First-principles data

Ni4Ir intermetallic [I4/m] was studied in DFT-r2SCAN, where its percent change of axes for 1 percent of volume (a) equals 0.33 and its percent change of axes for 1 percent of volume (c) equals 0.34.

NiC2O4 [P21/c] was studied in r2SCAN+U, where its percent change of axes for 1 percent of volume (a) equals 0.06, its percent change of axes for 1 percent of volume (b) equals 0.62 and its percent change of axes for 1 percent of volume (c) equals 0.30.

Ba2Cr3As2O2 [I4/mmm] was studied in DFT-r2SCAN, where its percent change of axes for 1 percent of volume (a) equals 0.21 and its percent change of axes for 1 percent of volume (c) equals 0.58.

NaPO3NH3 (monosodium phosphoramidate) [P6_3] was studied in DFT-r2SCAN, where its percent change of axes for 1 percent of volume (a) equals 0.17 and its percent change of axes for 1 percent of volume (c) equals 0.66.

Within DFT-r2SCAN, As1 Se1 Sm1 [P4/nmm] (remark: In frozen waves, with the same functional and other k-points, the mode nearest to the one at 254i cm⁻¹ lies at 225i, so that frequency is doubtful) is found to have a percent change of axes for 1 percent of volume (a) of 0.29 and a percent change of axes for 1 percent of volume (c) of 0.41.

hexagonal BaVSe3 was studied in DFT-r2SCAN, where its percent change of axes for 1 percent of volume (a) equals 0.37 and its percent change of axes for 1 percent of volume (c) equals 0.25.

Within DFT-r2SCAN, rhombohedral dichromium triselenide is found to have a percent change of axes for 1 percent of volume (a) of 0.29 and a percent change of axes for 1 percent of volume (c) of 0.43.

Within DFT-r2SCAN, lanthanum tantalum oxide (LaTa3O9) [C2/m] is found to have a percent change of axes for 1 percent of volume (a) of 0.35, a percent change of axes for 1 percent of volume (b) of 0.35 and a percent change of axes for 1 percent of volume (c) of 0.31.

Within r2SCAN+U, triplite (manganese(II) phosphate fluoride) is found to have a percent change of axes for 1 percent of volume (a) of 0.33, a percent change of axes for 1 percent of volume (b) of 0.33 and a percent change of axes for 1 percent of volume (c) of 0.31.

Ag2 Cd1 Ge1 S4 [Pmn2_1] was studied in DFT-r2SCAN, where its percent change of axes for 1 percent of volume (a) equals 0.43, its percent change of axes for 1 percent of volume (b) equals 0.32 and its percent change of axes for 1 percent of volume (c) equals 0.25.

C1 Mg1 Na3 O7 P1 [P2_1/m] was studied in DFT-r2SCAN, where its percent change of axes for 1 percent of volume (a) equals 0.46, its percent change of axes for 1 percent of volume (b) equals 0.38 and its percent change of axes for 1 percent of volume (c) equals 0.15.

molybdenum germanide (Mo5Ge3) [I4/mcm] was studied in DFT-r2SCAN, where its percent change of axes for 1 percent of volume (a) equals 0.31 and its percent change of axes for 1 percent of volume (c) equals 0.38.

rhodium cobalt antimonide (Rh2CoSb) [I4/mmm] was studied in DFT-r2SCAN, where its percent change of axes for 1 percent of volume (a) equals 0.37 and its percent change of axes for 1 percent of volume (c) equals 0.25.

MgC2S2O6F6 (magnesium trifluoromethanesulfonate) [R-3] was studied in r2SCAN+rVV10, where its percent change of axes for 1 percent of volume (a) equals 0.39 and its percent change of axes for 1 percent of volume (c) equals 0.23.

ZrGa intermetallic [I4_1/amd] was studied in DFT-r2SCAN, where its percent change of axes for 1 percent of volume (a) equals 0.35 and its percent change of axes for 1 percent of volume (c) equals 0.29.

MgZrO3 (magnesium zirconate) [R3c] was studied in DFT-r2SCAN, where its percent change of axes for 1 percent of volume (a) equals 0.28 and its percent change of axes for 1 percent of volume (c) equals 0.43.

C1 Ge3 Nd5 [P6_3/mcm] was studied in DFT-r2SCAN, where its percent change of axes for 1 percent of volume (a) equals 0.28 and its percent change of axes for 1 percent of volume (c) equals 0.44.

In2TeS4 [I4/m] was studied in r2SCAN+rVV10, where its percent change of axes for 1 percent of volume (a) equals 0.42 and its percent change of axes for 1 percent of volume (c) equals 0.16.

Within DFT-r2SCAN, X1-holmium monosilicate is found to have a percent change of axes for 1 percent of volume (a) of 0.41, a percent change of axes for 1 percent of volume (b) of 0.19 and a percent change of axes for 1 percent of volume (c) of 0.34.

lanthanum indium oxide (LaInO) [P4/nmm] was studied in DFT-r2SCAN, where its percent change of axes for 1 percent of volume (a) equals 0.33 and its percent change of axes for 1 percent of volume (c) equals 0.33.

barium bismuth oxide (Ba10Bi4O3) [I4/mmm] was studied in r2SCAN+rVV10, where its percent change of axes for 1 percent of volume (a) equals 0.30 and its percent change of axes for 1 percent of volume (c) equals 0.40.

SrLa3MgAlO8 [Amm2] was studied in DFT-r2SCAN, where its percent change of axes for 1 percent of volume (a) equals 0.33, its percent change of axes for 1 percent of volume (b) equals 0.36 and its percent change of axes for 1 percent of volume (c) equals 0.31.

Within r2SCAN+U, calcium iron oxide (Ca3Fe2O6) [I4/mmm] is found to have a percent change of axes for 1 percent of volume (a) of 0.30 and a percent change of axes for 1 percent of volume (c) of 0.40.

Within DFT-r2SCAN, Cu2Sb-type manganese aluminum germanide is found to have a percent change of axes for 1 percent of volume (a) of 0.38 and a percent change of axes for 1 percent of volume (c) of 0.25.

zirconium cobalt phosphide (ZrCoP) [Pnma] was studied in DFT-r2SCAN, where its percent change of axes for 1 percent of volume (a) equals 0.33, its percent change of axes for 1 percent of volume (b) equals 0.29 and its percent change of axes for 1 percent of volume (c) equals 0.37.

Within DFT-r2SCAN, calcium gallium oxide (Ca5Ga6O14) [Cmc2_1] is found to have a percent change of axes for 1 percent of volume (a) of 0.33, a percent change of axes for 1 percent of volume (b) of 0.33 and a percent change of axes for 1 percent of volume (c) of 0.34.

Within DFT-r2SCAN, Sc2MgGa2 [P4/mbm] is found to have a percent change of axes for 1 percent of volume (a) of 0.30 and a percent change of axes for 1 percent of volume (c) of 0.40.

Within DFT-r2SCAN, Tm2Cu2In intermetallic [P4/mbm] is found to have a percent change of axes for 1 percent of volume (a) of 0.30 and a percent change of axes for 1 percent of volume (c) of 0.41.

Sr6N2Te3 [I4/mmm] was studied in r2SCAN+rVV10, where its percent change of axes for 1 percent of volume (a) equals 0.32 and its percent change of axes for 1 percent of volume (c) equals 0.37.

Within DFT-r2SCAN, barium copper arsenide (BaCu2As2) [I4/mmm] (remark: In frozen waves, with the same functional and other k-points, the mode nearest to the one at 37i cm⁻¹ lies at 26, so that frequency is doubtful) is found to have a percent change of axes for 1 percent of volume (a) of 0.12 and a percent change of axes for 1 percent of volume (c) of 0.75.

NiSb2 (nickel diantimonide) [Pnnm] was studied in DFT-r2SCAN, where its percent change of axes for 1 percent of volume (a) equals 0.38, its percent change of axes for 1 percent of volume (b) equals 0.29 and its percent change of axes for 1 percent of volume (c) equals 0.33.

Within DFT-r2SCAN, Ni1 P3 Si2 [Imm2] is found to have a percent change of axes for 1 percent of volume (a) of 0.39, a percent change of axes for 1 percent of volume (b) of 0.32 and a percent change of axes for 1 percent of volume (c) of 0.29.